At the r2SCAN+rVV10 level, a gain peak (mostly the C-O stretch of CO bonded to Ru) in the infrared difference spectrum (after less before, reacting groups only, field normal to the surface, 20 cm-1 line width) of the step Ru(dmbd)(CO)3 → Ru(dmbd)(CO)2* + CO (dmbd = 2,3-dimethylbutadiene) on hydroxyl-covered (0001) face of alpha-Al2O3 with 15.3 bridged OH groups/nm² (1.4 nm² cell) (remark: such values missed their lab check in r2SCAN+rVV10; the product may have lower forms) shows an ω_harm of 2034 cm-1. According to HISS + one-dimensional multiphonon theory with HSE06 coupling, a selenium-for-oxygen substitution in bixbyite In2O3 (net spin 0 μB at charge +2 and 1 μB at charge +1) (remark: one charge is never the lowest (negative U); from an extrapolated curve; other routes probably dominate; such values missed their lab check badly, and real capture can be far faster) has a direct NMP electron capture cross section, 300 K, charge state +2 of 6.5e-18 cm². According to r2SCAN, a cadmium-for-niobium substitution in B-Nb2O5 has a net atomic charge of Cd from Bader analysis, defect charge state +3 of 1.42 e, a net atomic charge of Cd from Bader analysis, defect charge state +2 of 1.42 e, a net atomic charge of Cd from Bader analysis, defect charge state +1 of 1.42 e and a net atomic charge of Cd from Bader analysis, defect charge state -3 of 1.42 e. According to rev-vdW-DF2, bond scission in SiH3N(CH3)2* to give N(CH3)2* and SiH3* on Si-terminated NbSi2(10-12) with a pre-existing I adlayer of 5.2 atoms per nm² (1.53 nm² cell) (remark: this method missed its lab check on clean surfaces' barriers; the layer rearranges into a higher form than its reference, and a lower one may exist; further bonds break past the saddle) has a transition-state energy relative to the gas-phase reactant of 0.67 eV. At the r2SCAN+rVV10 level, the band of the umbrella of CH3 bonded to Si (3 modes per cell) at the reacting site before the step O-SiMe3* + HfCl4 → O-HfCl3* + SiMe3Cl (earlier: SiMe3(NMe2) binds at O-H and loses NMe2 as HNMe2) on α-cristobalite SiO2(101) with 4.9 single silanols per nm² (1.6 nm² cell) (remark: such values missed their lab check in r2SCAN+rVV10) shows a mean harmonic wavenumber weighted by IR intensity of 1272 cm-1 and a harmonic freq. (deuterated, H → D) of 1013 cm-1. At the r2SCAN on HSE06 geometries level, a sulfur-for-oxygen substitution adjacent to a missing gallium atom in monoclinic Ga2O3 (charge 0, spin 1/2, on the Ga site with 4 O at a mean 1.84 Å and the O site with 3 Ga at a mean 1.87 Å, about C1 symmetry, nucleus: S with 1 O at 1.60 Å and 1 Ga at 2.30 Å, part of the defect and with the most spin) (remark: a lower, rearranged state exists; the isotropic part lacks core polarization) shows a ³³S Fermi contact hyperfine coupling of 147 MHz and an anisotropic ³³S hyperfine parameter b (A∥ = a + 2b) of 58.9 MHz. According to RPBE//rev-vdW-DF2, the reaction Ta(CH3)3Cl2* → Ta(CH3)2Cl2* + CH3* on Si-terminated TaSi2(10-12) precovered with 7.9 Cl per nm² (1.53 nm² cell) (remark: the surface itself rearranges; counts from the reactant's rearranged layer; the top may be too high, as its layer is in a higher form than the reactant's; may include a further rebuilding of the surface; DFT didn't follow the whole path; it binds differently on the clean surface) has a transition-state energy relative to that on the clean surface, both referenced to the gas phase of 0.56 eV. According to r2SCAN, N on O's site in rhombohedral LaAlO3 in R-3c (net spin 1 μB at charge +4 and 0 μB at charge +3) (remark: it has rearranged away from the named sites; one charge would lose its carrier to a band; such energies were too low in their lab check) has a classical (Franck-Condon) emission energy for radiative electron capture at charge +4 of 3.32 eV and a Franck-Condon photoionization energy for hole release from charge +4 of 1.07 eV. According to ωB97M-V/C-PCM//B3LYP-D4, the aqueous cleavage of the Si-O bond of Si(OH)3-OGe(OH)3 (a cluster model of SiGe's oxide) by F⁻ with NH4⁺ (3 further explicit waters, etchant at 1 mol/L, its parts already together, associative path) (remark: this method missed its lab check; the change with temperature is unreliable) has a log10(k_Eyring/s⁻¹) per bond at 80 °C with 1 mol/L pre-associated etchant of 4.3. According to transition-state theory on HSE06-D3(BJ)//r2SCAN+rVV10 with a CCSD(T) cluster correction, the etch step (*N)2(*NH)SiH + HF(g) → (*N)2SiHF···*NH2 (HF adding across the Si-N back bond (to *NH)) on β-Si3N4(0001) with 6.0 Si-H and 6.0 NH per nm² (1.50 nm² cell) (remark: r2SCAN+rVV10 missed its lab check on barriers) has a log10 reaction rate (s⁻¹ per free site, from gas, 1 Torr, 25 °C) of -12.9, a log10 reaction rate (s⁻¹ per free site, from gas, 1 Torr, 250 °C) of -6.4, a log10 reaction rate (s⁻¹ per free site, from gas, 1 Torr, 600 °C) of -2.9, a log10 of the rate constant in s⁻¹ for reaction from the adsorbed state at 25 °C of -9.6, a log10 of the rate constant in s⁻¹ for reaction from the adsorbed state at 250 °C of -0.3 and a log10 of the rate constant in s⁻¹ for reaction from the adsorbed state at 600 °C of 4.6. According to r2SCAN+rVV10, one Ne atom in amorphous ZrSiO4 network (at one cell's bottleneck, in a ring of 3 Zr, 2 Si and 5 O atoms, centred 1.99 Å from the nearest atom of the undisturbed glass, closest contact Ne to O 2.25 Å, at the transition state) (remark: a learned potential made the glass) has an ω_harm of the guest (highest mode, fixed host) of 390 cm-1 and a 2nd highest harmonic frequency of the guest (host atoms fixed) of 340 cm-1. At the LAK on r2SCAN geometries level, a Ga atom (bonded to 4 O; 3.65 Å from the defect) at an O vacancy (charge 0; the missing O was bonded to 3 Ga; nearest metals Ga at 1.5 Å, Ga at 1.7 Å, Ga at 1.9 Å, Ga at 3.6 Å and Ga at 3.6 Å) in amorphous indium gallium oxide with an atomic In:Ga ratio of 1:5 (remark: such values missed their lab check; a learned potential made the glass) shows a ⁷¹Ga QCC (C_Q) of 18.4 MHz. According to r2SCAN-D4//ωB97X-D3(BJ), the gas-phase dissociative electron attachment e⁻ + SeMe(NEt2) → Se(NEt2) + CH3⁻ (remark: not checked against measurements) has a thermodynamic threshold energy at 0 K of 2.07 eV. At the r2SCAN on HSE06 geometries level, Os on Zr's site in monoclinic ZrO2 in P21/c (charge +2, spin 1, about C1 symmetry, nucleus: Zr with 7 O at 2.04 to 2.27 Å, 3.46 Å from the atom with the most spin) (remark: not checked against measurements) shows a quadrupolar coupling constant of ⁹¹Zr of -27.8 MHz. According to transition-state theory on ωB97M-V//r2SCAN+rVV10 with a CCSD(T) cluster correction, the reaction O-H* + SiH3(NiPr2) → O-SiH3* + HNiPr2 (first ligand exchange) on 4H-SiC(0001), with one OH on each top Si atom (0.98 nm² cell) (remark: r2SCAN+rVV10 missed its lab check on barriers; a higher saddle may lie on the way; a lower path may exist; on the hexagonally stacked one of this polytype's two terraces) has a log10 of the rate constant in s⁻¹ from the adsorbed state at 100 °C of 4.2, a log10 of the rate constant in s⁻¹ from the adsorbed state at 200 °C of 5.9, a log10 of the rate constant in s⁻¹ from the adsorbed state at 300 °C of 7.0 and a log10 of the rate constant in s⁻¹ from the adsorbed state at 400 °C of 7.8. At the harmonic transition-state theory on rev-vdW-DF2 level, the reaction CH3I* → CH3* + I* on Al-terminated D023-ZrAl3(110) (remark: this method missed its lab check on barriers) shows a log10(k_1/s⁻¹), forward step, T = 200 °C of 7.7, a log10(k_1/s⁻¹), forward step, T = 300 °C of 8.5, a log10(k_1/s⁻¹), forward step, T = 400 °C of 9.1, a log₁₀(k_−1/s⁻¹), reverse step, per site with θ = 1 for each reacting adsorbate, T = 300 °C of -7.8 and a log10 of the reactive uptake coefficient per gas-surface collision at T = 300 °C of -2.3. At the r2SCAN+rVV10//rev-vdW-DF2 level, the elementary step CH3NC(CH3)O* + * → CH3C(O)NCH2* + H* on Cu(111) (remark: the same calculation in rev-vdW-DF2 missed its lab check) shows an activation barrier relative to the adsorbed reactant of 1.34 eV. At the RPBE//rev-vdW-DF2 level, dissociation of adsorbed Mo((CH3)3CN)2(N(CH3)2)2 into Mo((CH3)3CN)2(N(CH3)2) and N(CH3)2, both adsorbed, on molybdenum (110) precovered by 14.3 Al atoms per square nanometre (1.75 nm² cell) shows a transition-state energy relative to the gas-phase reactant of 1.21 eV and a transition-state energy relative to that on the clean surface, both referenced to the gas phase of 1.00 eV. According to r2SCAN, AlAs in F-43m, no. 216 (in tension along [210], other stresses relaxed) has a bond distance r_Al–As (bond with the largest elongation, ε_tensile = 12.5%) of 2.564 Å, a bond distance r_Al–As (bond with the largest elongation, ε_tensile = 15%) of 2.592 Å, a bond distance r_Al–As (bond with the largest elongation, ε_tensile = 17.5%) of 2.622 Å, a bond distance r_Al–As (bond with the largest elongation, ε_tensile = 20%) of 2.654 Å, a bond distance r_Al–As (bond with the largest elongation, ε_tensile = 22.5%) of 2.686 Å and a bond distance r_Al–As (bond with the largest elongation, ε_tensile = 25%) of 2.718 Å. According to binary-encounter-Bethe (BEB) theory on G0W0 levels//ωB97X-D3(BJ), gaseous AlF3(PMe3) (name: trifluoro(trimethylphosphine)aluminium) (remark: not checked against measurements) has an electron impact energy at maximum σ_ion of 86 eV. At the ωB97M-V/SMD//B3LYP-D4 level, the intermediate in the aqueous oxidation of the Ge-Ge bond of Ge(OH)3-GeH3 (a cluster model of germanium) by H2O2 with F⁻ (3 further explicit waters, etchant at 1 mol/L, its parts already together, multistep oxidation; at this point: adduct) shows a WBI(Ge–Ge_leaving) of 0.90, an IAO partial charge of the central Ge of 1.32 e and a partial charge on the leaving germanium from intrinsic atomic orbital analysis of 0.26 e. According to r2SCAN+rVV10, a Cl atom (bonded to 3 Pt of the surface) of adsorbed atomic Cl on bare Pt(111) surface (coverage 0.94 per nm²) has an interatomic distance of the Cl-Pt bond (adsorbate to substrate) of 2.46 Å and a vertical distance above the highest heavy atom of the adsorbate-free surface of 1.8 Å. According to harmonic transition-state theory on RPBE//rev-vdW-DF2, the reaction Ru(C2H5)Cp(CO)2* → Ru(C2H5)(CO)2* + (Cp)* on Ru(10-15) precovered with 8.9 O per nm² (1.69 nm² cell) (remark: the layer has a lower arrangement that the search missed; the layer rearranges into a higher form than its reference, and a lower one may exist; the search may have missed a lower arrangement of the layer; DFT didn't follow the whole path; may be too fast, as any rise to the separated fragments isn't counted) has a decadic logarithm of the reactive sticking coefficient at 300 °C in the absence of blocking by the layer of -28.5. According to r2SCAN ΔSCF on HSE06 geometries, an O atom (bonded to 1 S at 1.67 Å and 2 Al at 1.93 to 1.99 Å; bonded to the added S; 0.1 Å into the amorphous InGa3Zn2O8 from the interface) at an O vacancy with added S (charge +2; 1.4 Å into the amorphous InGa3Zn2O8 from the interface) in a stack of amorphous Al2O3 on amorphous InGa3Zn2O8 (remark: atoms' shifts narrowly missed their lab check; one small model of the interface; includes a wider rearrangement of the stack; an unsure alignment; atoms move off their sites) has an O 1s CLS vs. mean BE inside defect-free a-InGa3Zn2O8 of 2.03 eV. According to r2SCAN, an O atom (bonded to 1 Ga and 2 Zn; 3.66 Å from the defect) at an O vacancy (charge +2; the missing O was bonded to 2 Ga and 1 Zn; nearest metals Ga at 1.8 Å, Zn at 2.5 Å, Ga at 2.6 Å, Ga at 2.7 Å and Ga at 3.4 Å) in amorphous gallium zinc oxide with an atomic Ga:Zn ratio of 1:1 (remark: such values missed their lab check; a learned potential made the glass; includes a lasting rearrangement of the glass) has a ¹⁷O quadrupolar coupling constant C_Q of 5.00 MHz and a η_Q of 0.72. At the optB88-vdW//rev-vdW-DF2 level, CH3CH(CH3)CH3* → CH3CH(CH2)CH3* + H* on Al/Ru-terminated RuAl(110) (remark: not checked against measurements) shows a ΔE_r (each adsorbed species calculated separately) of 0.05 eV. At the RPBE//rev-vdW-DF2 level, HfCl4* + SiCl3* → HfCl3* + SiCl4* on the Si-terminated HfSi(210) surface, Miller indices referred to axes b < c < a (remark: this method puts whole depositions too far uphill) shows a ΔE_r (each adsorbed species calculated separately) of 1.63 eV. At the HSE06 level, interstitial O near the interface of amorphous Al2O3 on amorphous In3GaZn2O8 (3.4 Å into the amorphous In3GaZn2O8 from interface 2, bonded to 1 In + 1 O + 1 Zn at charge 0, bonded to 1 In + 2 Zn at charge -2) (remark: one site in one model) shows a total spin moment in charge state -1 of 1 Bohr magnetons, a closest-neighbor bond length of the O atom, to Zn, charge state -1 of 1.956 Å, an intrinsic atomic orbital (IAO) partial charge of O in charge state -1 of -0.65 e and a highest Hirshfeld atomic spin density, on O, q = -1 of 0.72 Bohr magnetons. At the rev-vdW-DF2 level, SiBr(CH3)2* dissociation into SiBrCH3* and CH3* on W(110) (remark: not checked against measurements) shows a ΔE_r (each adsorbed species calculated separately) of 0.11 eV. At the BEEF-vdW on rev-vdW-DF2 geometries level, an ordered monolayer of the phosphonic acid C12H27O3P (R-PO(OH)2 → RPO3H* + ½ H2, R = dodecyl) on clean Ta-terminated θ-TaN(0001) (4.48 molecules per nm², 1 per cell) (remark: not checked against measurements; the uncoated surface has a lower, rebuilt form) shows a ΔE_rxn per molecule (vs uncoated surface + gas, negative if favourable) of -3.35 eV. According to r2SCAN on HSE06 geometries, Ti on Hf's site next to Y on Zr's site in HfZrO4 in Pc (polar orthorhombic phase, Hf and Zr in alternate (001) planes, charge 0, spin 1/2, about C1 symmetry, nucleus: Hf with 7 O at 2.09 to 2.25 Å, 2.11 Å from the atom with the most spin) (remark: hardly checked against measurements for such a metal; a lower, rearranged state exists; the isotropic part lacks core polarization) has a ¹⁷⁷Hf isotropic hyperfine parameter a_iso of -14.8 MHz and a ¹⁷⁷Hf dipolar HFC A_dip (A∥ = A_iso + 2A_dip) of -0.33 MHz. According to LAK on r2SCAN geometries, an O atom (bonded to 1 In and 2 Ga at 1.86 to 2.05 Å) in amorphous indium gallium oxide with an atomic In:Ga ratio of 1:1 (defect-free, quenched sample 5) (remark: such values missed their lab check; a learned potential made the glass) has a ¹⁷O quadrupolar coupling constant C_Q of 3.84 MHz.